DFT results

HSE06-D3(BJ)//r2SCAN+rVV10 predicts that the reaction Zr(dmae)* + Hdmae(g) → Zr(dmae)2* + H* (on O) (dmae = 2-dimethylaminoethoxide) at a top Zr atom (originally bonded to 6 O) on bare monoclinic ZrO2(-111) (1.33 nm² cell) (remark: not checked against measurements; a state may be metastable; crowded by its periodic images) has an energy change on ligand uptake of -1.87 eV. ωB97M-V//r2SCAN+rVV10 predicts that the reaction HfI3* + F* + HI(g) → HfI4* + HF(g) at the added Hf atom (originally bonded to 6 F) on HfF4(100) with one added HfF4 unit (1.52 nm² surface cell) (remark: not checked against measurements) has an energy change on ligand uptake of 0.84 eV.